Calculated properties

* 3C-silicon carbide, B-B pair (B_Si–B_Si), 3C polytype, charge -1, spin 1/2, about Cs symmetry, nucleus: Si with 4 C at 1.88 to 1.90 Å, 4.92 Å from the atom with the most spin, mean of 2 alike: HSE06 (remark: the isotropic part lacks core polarization) eigenvalue of A(²⁹Si) closest to zero -7.64 MHz, intermediate-magnitude principal value of the ²⁹Si hyperfine tensor -7.80 MHz, ²⁹Si HF tensor principal value Aii (largest in magnitude) -14.2 MHz